Computed values

According to r2SCAN on HSE06 geometries, the N_O-Zn_Ga complex in InGaZnO4 (P2/m, no. 10) (Ga and Zn ordered in rows, charge +1, spin 1/2, on the O site with 2 Ga and 2 Zn at a mean 1.99 Å, about Cs symmetry, nucleus: O with 1 Ga at 1.88 Å and 3 Zn at 1.96 to 2.20 Å, 3.25 Å from the atom with the most spin, mean of 2 alike) (remark: this charge is never the stable one; in a test radical the isotropic part was over 25% off the all-electron value) has an isotropic ¹⁷O hyperfine constant A_iso of -4.45 MHz and a ¹⁷O dipolar hyperfine coupling T (A∥ = a_iso + 2T) of -2.05 MHz.